Computed values

According to TPSS, Mg$_3$Zn$_5$SSe$_7$ (space group Pm, #6) ((010) biaxial strain, ε = +3%) has a computed band-gap energy of 1.48 eV.
At the HSE06@PBE level, orthorhombic BaCl2 (space group Pnma) shows a computed band-gap energy of 6.33 eV.